First-principles data

| Crystal | Space group | Theory | Result |
|---|---|---|---|
| orthorhombic Cs4Au2PBi | Amm2, No. 38 | HSE06 | calculated band gap 1.5 eV |
| trigonal Fe7Pd2 | P-3m1, No. 164 | SevenNet-l3i5 (machine-learned potential) | arithmetic mean of the Voigt and Reuss shear moduli 29.41 GPa; aggregate Young's modulus Y (VRH) 82.99 GPa; elastic stiffness constant C11 276.1 GPa; elastic stiffness constant C12 201.4 GPa; elastic stiffness constant C13 98.55 GPa; elastic stiffness constant C33 161.5 GPa |